{"compound": "cassiterite (tin(IV) oxide)", "system": "Ir_Sn, charge +1, spin 1, about D2h symmetry, nucleus: Sn with 6 O at 2.06 to 2.08 Å, 5.87 Å from the atom with the most spin, mean of 4 alike", "method": "DD-PBE0 on HSE06 geometries", "remark": "the isotropic part lacks core polarization", "isotropic ¹¹⁹Sn hyperfine coupling constant A_iso [MHz]": 2.75, "¹¹⁹Sn dipolar hyperfine coupling T (A∥ = a_iso + 2T) [MHz]": -0.34}
{"compound": "the reaction NH3* + F* → NH2* + HF* on Al-terminated D023-ZrAl3(110)", "method": "harmonic transition-state theory on r2SCAN+rVV10//rev-vdW-DF2", "remark": "the same calculation in rev-vdW-DF2 missed its lab check on barriers; a lower minimum lies just before the saddle", "log₁₀(k1/s⁻¹), forward step, per site with θ = 1 for each adsorbed reactant, T = 200 °C": -5.4, "log₁₀(k1/s⁻¹), forward step, per site with θ = 1 for each adsorbed reactant, T = 300 °C": -2.3, "log₁₀(k1/s⁻¹), forward step, per site with θ = 1 for each adsorbed reactant, T = 400 °C": -0.2}
{"compound": "α-quartz germanium(IV) oxide", "system": "V_Ge-Hf_Ge pair, charge -1, spin 1/2, about C1 symmetry, nucleus: Hf with 6 O at 1.97 to 2.57 Å, part of the defect, 2.57 Å from the atom with the most spin", "method": "HSE06 hybrid DFT", "remark": "the isotropic part lacks core polarization", "¹⁷⁷Hf isotropic hyperfine parameter a_iso [MHz]": -4.85, "¹⁷⁷Hf dipolar HFC A_dip (A∥ = A_iso + 2A_dip) [MHz]": -0.22}
{"compound": "aqueous binding of C7H3NO4²⁻ to [Co(H2O)6]²⁺ yielding [Co(C7H3NO4)(H2O)3] + 3 H2O", "system": "ligand, in any protonation state: dipicolinate", "method": "r2SCAN-D4/SMD//B3LYP-D4 with 12 explicit outer waters", "remark": "the same calculation in ωB97M-V/SMD missed its lab check; the method's mean absolute error on like measurements is 2.9 log units; a structure keeps a stray imaginary mode", "decadic logarithm of the complexation constant at 25 °C": 11.8}
{"compound": "reaction NiCp(NO)* → Ni(cyclo[CCHCHCHCH])(NO)* + H* on Ni/Si-terminated NiSi(111) precovered with 1.9 (Cp) per nm²", "system": "in-plane cell area 1.54 nm²", "method": "r2SCAN+rVV10//rev-vdW-DF2", "remark": "the same calculation in rev-vdW-DF2 missed its lab check on clean surfaces' barriers; the clean surface's cell may differ in width", "transition-state energy relative to that on the clean surface, both referenced to the gas phase [eV]": 0.05}
{"compound": "GaAs", "space_group": "F-43m", "system": "interstitial Ni at the As core of the Frank partial of vacancy type, Burgers vector 1/3⟨111⟩, line along ⟨110⟩, fault plane (111), lowest core structure found, one defect per 16.0 Å of line", "method": "dielectric-dependent r2SCAN hybrid on r2SCAN geometries", "remark": "the same calculation in r2SCAN missed its lab check in Si; the clean core has a lower form, which was corrected for; includes the potential of a charged line, which depends on the cell", "Eb to the dislocation (Eb > 0 attractive), EF at midgap, q_core = +1, q_bulk = 0 [eV]": 1.29}
{"compound": "monoclinic zirconium(IV) oxide", "system": "Tc_Zr, charge -1, spin 1, about C1 symmetry, nucleus: Tc with 6 O at 2.00 to 2.22 Å, part of the defect and with the most spin", "method": "DD-PBE0 on HSE06 geometries", "local spin population from Voronoi analysis [electrons]": 1.691}
{"compound": "amorphous In-Ga-Zn oxide (In:Ga:Zn = 2:1:2)", "system": "O atom (neighbours Ga at 1.95 Å (which has 5 O), Zn at 1.96 Å (4 O), Zn at 2.00 Å (4 O), In at 2.10 Å (4 O)), defect-free, quenched sample 7, 1 eV broadening, energy scale calibrated to ZnO's measured peak", "method": "r2SCAN with half a core hole", "remark": "not checked against measurements; a learned potential made the glass", "O K-edge XANES peak cross-section (only peak) [Mb]": 1.62}
{"compound": "ordered AlSb0.5As0.5", "space_group": "P-4m2, tetragonal", "system": "substitutional bromine impurity at the arsenic site, ordered alloy, under the most favorable growth conditions for the defect, Δμ_Br = -1.66 eV and Δμ_As = -1.22 eV relative to the elemental phases", "method": "r2SCAN+rVV10 with HSE06 band edges", "remark": "not checked against measurements", "formation energy at the VBM for charge state +2 [eV]": 0.38, "formation energy at the VBM for charge state +1 [eV]": 1.55, "formation energy with the Fermi level at midgap [eV]": 1.71}
{"compound": "amorphous In-Ga oxide (In:Ga = 1:5)", "system": "O atom (bonded to 4 Ga; 3.89 Å from the defect) at interstitial H (charge -1; as H on metal; nearest metals Ga at 1.6 Å, Ga at 1.7 Å, Ga at 2.7 Å, Ga at 3.1 Å and Ga at 3.1 Å)", "method": "r2SCAN meta-GGA", "remark": "not checked against measurements; a learned potential made the glass; usually not the lowest form at this charge; without the cell's charged background, about 0.2 eV higher per unit of positive charge; with the core hole its sign may differ", "initial-state oxygen 1s core-electron binding energy minus its mean value in the film without defects [eV]": 0.47, "ΔEB(O 1s, initial state) with respect to the same site in the defect-free cell [eV]": -0.41}
{"compound": "CH3OH(ads) → CH3O(ads) + H(ads) on Rh(211) at a CH2CHCH2 precoverage of 2.8 nm⁻²", "system": "in-plane cell area 1.07 nm²", "method": "RPBE//rev-vdW-DF2", "Ea of the reverse step, with the products adsorbed apart as the reference [eV]": 0.93, "transition-state energy relative to that on the clean surface, both referenced to the gas phase [eV]": 0.58}
{"compound": "Ru(0001)-p(2×2)-O (θ = 1/4, hcp sites)", "system": "C atom (bonded to 3 H and C; 5.1 Å above the adsorbate-free surface's top heavy atom; one of 3 alike) of intact adsorbed Mo(NtBu)2(NMe2)2, surface coverage 0.57 nm⁻²", "method": "r2SCAN on r2SCAN+rVV10 geometries", "Bader atomic charge q(C) in the electronic ground state [e]": -0.04, "max–min spread in initial-state C 1s chemical shifts among like atoms [eV]": 0.14}